Simulation summary

Q: What does DFT (LDA) give for an isolated sheet of SnS2 (biaxial in-plane strain ε = +1.2%)?
A: The mean electron effective mass is 0.36 m_e.